Computed values

ScP2S4Cl (P4/mmm) was studied in SCAN (remark: doubtful: it includes the strain energy of another functional's geometry), where its E_form equals -0.53 eV per atom.

Au1 Fe1 Ni2 (R-3m, #166) was studied in DFT-PBEsol, where its E_form equals 0.12 eV per atom.

La1 Lu1 Rb2 S4 (C2/m, #12) was studied in DFT-PBE, where its orientationally averaged effective hole mass (harmonic average) equals 0.668 mₑ.

Ga2Al3As5 (R3m) was studied in optB88-vdW, where its computed min. direct gap equals 0.742 eV.

wurtzite GaP (P63mc) was studied in GFN1-xTB (tight binding), where its lowest optical-branch frequency at the BZ center (negative for an imaginary mode) equals 71.41 1/cm.

As2 Hf1 Li5 N1 (P4/mmm, #123) was studied in DFT-PBEsol (remark: doubtful: the k-mesh, or the interpolation on it, may be too coarse), where its density of states within about 0.2 eV of the Fermi energy equals 0.108 states/eV per atom.

Within DFT (r2SCAN), a two-dimensional structure of Br1 O1 V1 (+1.5% biaxial strain in its plane) is found to have an electron affinity of 5.35 eV.

Al1 Ti1 W1 (P-6m2, #187) (at 2.5 GPa) was studied in DFT-PBEsol, where its cell parameter a equals 4.474 Å, its c-axis length equals 2.651 Å, its mass density equals 9.348 g cm⁻³, its ⟨dNN⟩ equals 2.606 Å, its minimum distance from Ti to its nearest neighbors equals 2.583 Å and its longest Ti bond length in the first coordination shell equals 2.903 Å.

Bi1 In2 La1 O6 (P-3m1, #164) was studied in DFT-PBEsol, where its cell parameter a equals 3.772 Å, its c-axis length equals 12.44 Å, its mass density equals 7.296 g cm⁻³ and its ⟨dNN⟩ equals 2.170 Å.

Mg1 Se2 Zn1 (P3m1, #156) was studied in DFT (LDA), where its K0 equals 58 GPa.

A two-dimensional structure of Al2 S1 Se1 was studied in DFT (LDA) (remark: without LO-TO splitting), where its highest phonon wavenumber at q = 0 (without LO–TO splitting) equals 485 1/cm.

Within DFT-PBEsol, Pb3 Sn1 Te4 (R3m, #160) is found to have a lowest optical-branch frequency at the BZ center (negative for an imaginary mode) of 13.69 1/cm.